When CoRuNi2Cu8 (I4/mmm) is calculated with MACE-MPA-0 (machine-learned potential) (remark: without LO-TO splitting), the highest phonon wavenumber at q = 0 (without LO–TO splitting) is 247 cm-1.
We ran PBEsol on an ultrathin sheet of ZrHfS2Te2 (uniaxial strain of +0.5% in the sheet plane, transverse to the shortest primitive vector) (remark: without LO-TO splitting) and found that its highest phonon wavenumber at q = 0 (without LO–TO splitting) is 304 cm-1.
We ran MACE-MPA-0 (machine-learned potential) on Mg3SSeTe (Imm2) (remark: without LO-TO splitting) and found that its highest phonon wavenumber at q = 0 (without LO–TO splitting) is 313 cm-1.
We ran PET-MAD-S 1.6 (machine-learned potential) on tetragonal HgPb4Se5 (I4/mmm, tetragonal) (remark: without LO-TO splitting) and found that its highest phonon wavenumber at q = 0 (without LO–TO splitting) is 164 cm-1.
When Ba2CrNbO6 (Fm-3m) is calculated with PET-OMat-S (machine-learned potential) (remark: not the ground state; without LO-TO splitting), the highest phonon wavenumber at q = 0 (without LO–TO splitting) is 738 cm-1.
When tetragonal Li2IrCd (I4/mmm, tetragonal) is calculated with PET-OMat-S (machine-learned potential) (remark: without LO-TO splitting), the highest phonon wavenumber at q = 0 (without LO–TO splitting) is 410 cm-1.
When Ta2Mn2FeAl (Cmcm) is calculated with PET-OMat-S (machine-learned potential) (remark: without LO-TO splitting), the highest phonon wavenumber at q = 0 (without LO–TO splitting) is 436 cm-1.
When NaUN4 (R-3m) is calculated with PBEsol (remark: without LO-TO splitting), the highest phonon wavenumber at q = 0 (without LO–TO splitting) is 769 cm-1.
We ran PBEsol on tetragonal Cu3Hg5 (P4/mmm, tetragonal) (remark: without LO-TO splitting) and found that its highest phonon wavenumber at q = 0 (without LO–TO splitting) is 152 cm-1.
We ran PET-MAD-S 1.6+D3(BJ) (machine-learned potential) on monoclinic BiInSb2S3Te3 (Pm, monoclinic) (remark: without LO-TO splitting) and found that its highest phonon wavenumber at q = 0 (without LO–TO splitting) is 253 cm-1.
When GeBi2Se2Te2 (R-3m) is calculated with PET-OMAD-S (machine-learned potential) (remark: doubtful: it relaxed to a cell whose proportions differ from the given one's by over 8%; without LO-TO splitting), the highest phonon wavenumber at q = 0 (without LO–TO splitting) is 168 cm-1.
We ran rVV10 on orthorhombic SnClF3 (Cmcm, orthorhombic) (at 4 GPa) (remark: without LO-TO splitting) and found that its highest phonon wavenumber at q = 0 (without LO–TO splitting) is 638 cm-1.
When monoclinic PdRuCo2 (P2_1/m, monoclinic) is calculated with PET-OMat-S (machine-learned potential) (remark: without LO-TO splitting), the highest phonon wavenumber at q = 0 (without LO–TO splitting) is 242 cm-1.
When monoclinic ZrYBa2O6 (C2/m, monoclinic) is calculated with MACE-MPA-0 (machine-learned potential) (remark: without LO-TO splitting), the highest phonon wavenumber at q = 0 (without LO–TO splitting) is 664 cm-1.
When trigonal Al3As2Se (P-3m1, trigonal) is calculated with SevenNet-l3i5 (machine-learned potential) (remark: without LO-TO splitting), the highest phonon wavenumber at q = 0 (without LO–TO splitting) is 288 cm-1.
We ran PET-MAD-S 1.6 (machine-learned potential) on rhombohedral Pb4MgS5 (R-3m, rhombohedral) (remark: without LO-TO splitting) and found that its highest phonon wavenumber at q = 0 (without LO–TO splitting) is 303 cm-1.
When trigonal Mo2ZrSe8 (P-3m1, trigonal) is calculated with PET-OMAD-S+D3(BJ) (machine-learned potential) (remark: doubtful: it relaxed to a cell whose proportions differ from the given one's by over 8%; without LO-TO splitting), the highest phonon wavenumber at q = 0 (without LO–TO splitting) is 366 cm-1.
When tetragonal SnPt6Ti (P4/mmm, tetragonal) is calculated with HSE06 (remark: without LO-TO splitting), the highest phonon wavenumber at q = 0 (without LO–TO splitting) is 235 cm-1.
We ran PET-MAD-S 1.6 (machine-learned potential) on trigonal Bi2K2RbCs3 (P3m1, trigonal) (remark: without LO-TO splitting) and found that its highest phonon wavenumber at q = 0 (without LO–TO splitting) is 107 cm-1.
When C7H7FO4 (P-1) is calculated with SevenNet-0+D3(BJ) (machine-learned potential) (remark: without LO-TO splitting), the highest phonon wavenumber at q = 0 (without LO–TO splitting) is 3446 cm-1.
We ran BEEF-vdW on tetragonal Co2RuTa (P4/mmm, tetragonal) (uniaxial [100] strain of +1.2%) (remark: without LO-TO splitting) and found that its highest phonon wavenumber at q = 0 (without LO–TO splitting) is 234 cm-1.
We ran PET-OMat-S (machine-learned potential) on cubic PbTm3B (Pm-3m, cubic) (remark: without LO-TO splitting) and found that its highest phonon wavenumber at q = 0 (without LO–TO splitting) is 415 cm-1.
We ran PBEsol on RbCoO6Br (P312) (remark: without LO-TO splitting) and found that its highest phonon wavenumber at q = 0 (without LO–TO splitting) is 687 cm-1.
We ran PBEsol on rhombohedral Ru4Si3Ge (R3, rhombohedral) (remark: without LO-TO splitting) and found that its highest phonon wavenumber at q = 0 (without LO–TO splitting) is 437 cm-1.